DFT results

With r²SCAN+rVV10 with HSE06 band edges, we obtain for a P4/nmm TaMoN (001) contact to F4̄3m CdTe (100) (remark: this method failed a lab check: a barrier's change between two metals on one substrate) an n-type barrier height of -0.226 eV and a p-type barrier height of 1.52 eV.

With r²SCAN+rVV10 with HSE06 band edges, we obtain for a Pm3̄m BaNbO₃ (110) contact to F4̄3m CdS (110) (remark: this method failed a lab check: a barrier's change between two metals on one substrate) an n-type barrier height of -0.487 eV and a p-type barrier height of 2.60 eV.